YPt2Cu3 (Imm2) by r²SCAN => abs. cross section per particle volume (small sphere in water, 400–700 nm) 16 μm²/μm³, abs. cross section per particle volume (small sphere in water, 700–1350 nm) 3.9 μm²/μm³
Hf2FeRh (P4/mmm) by r²SCAN => abs. cross section per particle volume (small sphere in water, 400–700 nm) 14 μm²/μm³, abs. cross section per particle volume (small sphere in water, 700–1350 nm) 5.8 μm²/μm³
Y2Rh2Zn3 (C2/m) by r²SCAN => abs. cross section per particle volume (small sphere in water, 400–700 nm) 19 μm²/μm³, abs. cross section per particle volume (small sphere in water, 700–1350 nm) 5.2 μm²/μm³
La2Pd3AgSn4 (P-4m2) by r²SCAN => abs. cross section per particle volume (small sphere in water, 400–700 nm) 22 μm²/μm³, abs. cross section per particle volume (small sphere in water, 700–1350 nm) 7.6 μm²/μm³
V12GaAs3 (Pmmm) by r²SCAN => abs. cross section per particle volume (small sphere in water, 400–700 nm) 9.7 μm²/μm³, abs. cross section per particle volume (small sphere in water, 700–1350 nm) 3.3 μm²/μm³
ZrFe4P2 (P42/mnm) by r²SCAN => abs. cross section per particle volume (small sphere in water, 400–700 nm) 15 μm²/μm³, abs. cross section per particle volume (small sphere in water, 700–1350 nm) 5.4 μm²/μm³
Y2ZnGa (P4/mmm) by r²SCAN => abs. cross section per particle volume (small sphere in water, 400–700 nm) 14 μm²/μm³, abs. cross section per particle volume (small sphere in water, 700–1350 nm) 3.5 μm²/μm³
SrMg2PtGa (I4mm) by r²SCAN => abs. cross section per particle volume (small sphere in water, 400–700 nm) 28 μm²/μm³, abs. cross section per particle volume (small sphere in water, 700–1350 nm) 5.4 μm²/μm³
La2MgPd3P4 (P-4m2) by r²SCAN => abs. cross section per particle volume (small sphere in water, 400–700 nm) 14 μm²/μm³, abs. cross section per particle volume (small sphere in water, 700–1350 nm) 7.9 μm²/μm³
Ti4VCo5 (P4/mmm) by r²SCAN => abs. cross section per particle volume (small sphere in water, 400–700 nm) 7.3 μm²/μm³, abs. cross section per particle volume (small sphere in water, 700–1350 nm) 5.3 μm²/μm³
NiSe2 (P-3m1) by r2SCAN+rVV10 => abs. cross section per particle volume (small sphere in water, 400–700 nm) 19 μm²/μm³, abs. cross section per particle volume (small sphere in water, 700–1350 nm) 4.6 μm²/μm³
Ba2CoCuN (P4/mmm) by r²SCAN => abs. cross section per particle volume (small sphere in water, 400–700 nm) 20 μm²/μm³, abs. cross section per particle volume (small sphere in water, 700–1350 nm) 10 μm²/μm³
IrGa2Sn (Cmcm) by r²SCAN => abs. cross section per particle volume (small sphere in water, 400–700 nm) 11 μm²/μm³, abs. cross section per particle volume (small sphere in water, 700–1350 nm) 3.9 μm²/μm³
Y2PdPtAl4 (Amm2) by r²SCAN => abs. cross section per particle volume (small sphere in water, 400–700 nm) 18 μm²/μm³, abs. cross section per particle volume (small sphere in water, 700–1350 nm) 5.3 μm²/μm³
Sc8OSe4S3 (R-3m) by r²SCAN => abs. cross section per particle volume (small sphere in water, 400–700 nm) 35 μm²/μm³, abs. cross section per particle volume (small sphere in water, 700–1350 nm) 7.4 μm²/μm³
Mo3Ni2N (P4132) by r²SCAN => abs. cross section per particle volume (small sphere in water, 400–700 nm) 9.2 μm²/μm³, abs. cross section per particle volume (small sphere in water, 700–1350 nm) 2.8 μm²/μm³